Simulation summary

r2SCAN predicts that Fe at the Cu/β-Si3N4 coincidence phase boundary, (111) plane of Cu against (0001) plane of β-Si3N4 (0.50 nm² of interface per solute atom, surface cell ratio 9:1, relative rotation 0°, residual Si3N4 strain -0.3% / -0.3%) (remark: this method missed its lab check; an idealized interface, with no sites tried inside the Si3N4; the conductor would break within itself first; the fracture surfaces are metastable; includes a transfer of charge that parted faces wouldn't have) has a Rice-Wang embrittlement energy per solute atom, signed negative for embrittlers and positive for cohesion enhancers, solute ending up on the Si3N4 fracture surface of -0.24 eV and a change in ideal work of separation per unit area on solute segregation, solute remaining on the Si3N4 surface of -0.08 J/m^2.